Calculated properties

dissociation of adsorbed Hf(NH)Cl into adsorbed HfNCl and H on the Hf/N-terminated HfN(100) surface; r²SCAN+rVV10//rev-vdW-DF2 (remark: the same calculation in rev-vdW-DF2 missed its lab check; the program warned about an electronic state; the barrier may be too low, as DFT didn't follow the whole path); Ea from the adsorbed reactant: 1.15 eV
SiH2* → SiH* + H* on Rh(111); RPBE//rev-vdW-DF2 (remark: a bond is so stretched that an adsorbate may be little more than its pieces; further bonds break past the saddle); Ea from the adsorbed reactant: 0.00 eV
surface reaction MoOCl4_ads → MoCl4_ads + O_ads on Mo(110) with 23.2 × 10¹⁴ cm⁻² of preadsorbed B, A = 1.12 nm²; r²SCAN+rVV10//rev-vdW-DF2 (remark: the same calculation in rev-vdW-DF2 missed its lab check on clean surfaces' barriers; an adsorbed state may be short-lived; an earlier saddle may be higher); Ea from the adsorbed reactant: 0.97 eV
dissociation of adsorbed CHC into adsorbed C2 and H on the Al/Co-terminated CoAl(110) surface; RPBE//rev-vdW-DF2; Ea from the adsorbed reactant: 1.34 eV
the reaction SiCl4* → SiCl3* + Cl* on Ru(0001); optB88-vdW//rev-vdW-DF2 (remark: the same calculation in rev-vdW-DF2 missed its lab check); Ea from the adsorbed reactant: 0.32 eV; transition-state energy relative to the gas-phase reactant: -0.32 eV
the reaction CH2OH* → CHOH* + H* on Ni/Si-terminated NiSi(010) (axes b < a < c); rev-vdW-DF2 (remark: this method missed its lab check); Ea from the adsorbed reactant: 1.26 eV
elementary step SiClCH2CHCH2* → CH2CHCH2* + SiCl* on Si-terminated PtSi(011) (b < a < c setting); RPBE//rev-vdW-DF2 (remark: the barrier may be far too high, as the path may not begin at the reactant's lowest pose); Ea from the adsorbed reactant: 0.58 eV
the reaction CNH2* → NH2* + C* on W(110); optB88-vdW//rev-vdW-DF2 (remark: the same calculation in rev-vdW-DF2 missed its lab check); Ea from the adsorbed reactant: 0.91 eV